DFT results

compound	case	functional	remark	infrared intensity (per cell, field normal to the surface) [km/mol]
α-cristobalite SiO2(101) with 4.9 single silanols per nm²	band of the antisymmetric deformation of CH3 bonded to Si (6 modes per cell) at the reacting site before the step O-SiMe3* + Al2Me6 → O-Al2Me5* + SiMe4 (earlier: SiMe3(NMe2) binds at O-H and loses NMe2 as HNMe2), 1.6 nm² cell	DFT (PBEsol)	not checked against measurements	13
bare Si(001)-2×1	band of the antisymmetric Si-C stretch of C bonded to four Si (mixed with the bend of SiH bonded to C and two Si; skeletal bend at C bonded to four Si; one mode per cell) at the reacting site after the step SiH2Cl2(g) → SiHCl2* + H* (at the two atoms of one dimer (bare Si and bare C)), 2.4 nm² surface cell	r2SCAN+rVV10	not checked against measurements; the product may have lower forms; less sure, as it couples to atoms that were held	0.0
a-InGaZnO$_{4}$ (6.9 OH/nm²)	band of the Ga-O stretch of O bonded to Ga and Mo (mixed with the Mo-O stretch of O bonded to Ga and Mo; the higher in wavenumber of 2 such; one mode per cell) at the reacting site after the step O-H* + O-MoO2Cl* → (O)2MoO2* + HCl (earlier: MoO2Cl2 binds at O-H and loses Cl as HCl), 1.2 nm² surface cell	rev-vdW-DF2	not checked against measurements; one small patch, and a learned potential made the glass; the product may have lower forms	4.3
NH$_{2}$/NH-terminated β-Si$_{3}$N$_{4}$(0001) (6.0 NH$_{2}$ nm⁻², 6.0 NH nm⁻²)	band of the antisymmetric N-H stretch of weakly hydrogen-bonded NH2 bonded to Si (7 modes per cell) at the reacting site before the step N-H* + HfI4 → N-HfI3* + HI, 1.5 nm² surface cell	DFT (PBEsol)	not checked against measurements	53